Simulation summary

HSE06 predicts that the (110) Zr₂TiNbN₄ surface [P4mm] (film thickness 4.4 Å) has a calculated band gap of 0.00 eV.

HSE06 predicts that the (11-20) SrLaPt₂As₂ surface [P-3m1] (film thickness 6.4 Å) has a calculated band gap of 0.00 eV.